{"compound": "Ge₃Si₃N₈", "space_group": "P-6, No. 174", "system": "+2% uniaxial strain parallel to [0001]", "method": "LAK", "calculated band gap [eV]": 3.99}
{"compound": "MnMoGe₂", "space_group": "P2₁, No. 4", "method": "MACE-MPA-0 (machine-learned potential)", "formation energy [eV per atom]": -0.16}
{"compound": "SnGeCSe", "space_group": "R3m, No. 160", "method": "PBE+D3(BJ)", "density of states within about 0.2 eV of the Fermi level [states/eV per atom]": 0.409, "mean Fermi velocity [10⁵ m/s]": 6.799}
{"compound": "Mo₆AgS₈ Chevrel phase", "method": "GGA-PBE", "remark": "doubtful", "density of states within about 0.4 eV of the Fermi level [states/eV per atom]": 0.538}
{"compound": "CsLi2CuO2", "space_group": "I4/mmm", "method": "AM05", "calculated band gap [eV]": 2.28}
{"compound": "GaSbSeTe₂", "system": "two-dimensional (2D) nanosheet, lattice parameters set to InSbSeTe₂ values", "method": "GGA-PBEsol", "remark": "without LO-TO splitting", "highest zone-center phonon [cm⁻¹]": 187}
{"compound": "Cd6S3SeTe2", "space_group": "Pmm2", "method": "HSE06@PBE", "calculated smallest direct gap [eV]": 1.304}
{"compound": "Al₂AsN", "space_group": "F-43m, No. 216", "method": "GGA-PBEsol", "formation energy [eV per atom]": -0.53}
{"compound": "Ti3ReS7Te", "space_group": "P3m1", "method": "GGA-PBEsol", "calculated band gap [eV]": 0.00}
{"compound": "SnGe₄SSe₄", "space_group": "C2/m, No. 12", "system": "(001) biaxial strain, ε = +0.5%", "method": "GGA-PBEsol", "energy relative to the unstrained cell [meV/atom]": 0.401, "mean in-plane stress, positive in tension [GPa]": 0.664}
{"compound": "Hf₂NbTiO₈", "space_group": "P-4m2, No. 115", "method": "GGA-PBE", "volume [Å³ per atom]": 10.8}
{"compound": "Ti₂NbTa₂C₅", "space_group": "R3m, No. 160", "system": "(0001) biaxial strain, ε = -1%", "method": "GGA-PBE", "lattice constant a [Å]": 3.102, "lattice constant c [Å]": 38.51, "density [g/cm³]": 9.476, "mean distance to the nearest neighbour [Å]": 2.197, "shortest distance from C to its first shell of neighbours [Å]": 2.172, "longest distance from C to its first shell of neighbours [Å]": 2.228}